{"formula": "LaAl₃Ge₂", "sg": "P6₃/mmc, #194", "xc": "DFT-r2SCAN", "C11 [GPa]": 113, "C12 [GPa]": 77.5, "C13 [GPa]": 32.0, "C33 [GPa]": 153, "C44 [GPa]": 44.6}
{"formula": "AuAsSe", "sg": "P2₁/c, #14", "xc": "r²SCAN+rVV10", "C44 [GPa]": 7.1, "C55 [GPa]": 3.9, "C66 [GPa]": 41.7, "C15 [GPa]": -0.9, "C25 [GPa]": -6.1, "C35 [GPa]": -1.4}
{"formula": "Sc₈CS₄", "sg": "R3̄m, #166", "xc": "DFT-r2SCAN", "C11 [GPa]": 153, "C12 [GPa]": 53.3, "C13 [GPa]": 49.8, "C33 [GPa]": 166, "C44 [GPa]": 57.5, "C14 [GPa]": 4.8}
{"formula": "MgV₂O₂F₈", "sg": "C2/m, #12", "xc": "r²SCAN+rVV10", "C44 [GPa]": 5.8, "C55 [GPa]": 4.9, "C66 [GPa]": 5.2, "C15 [GPa]": 2.9, "C25 [GPa]": -0.4, "C35 [GPa]": 2.3}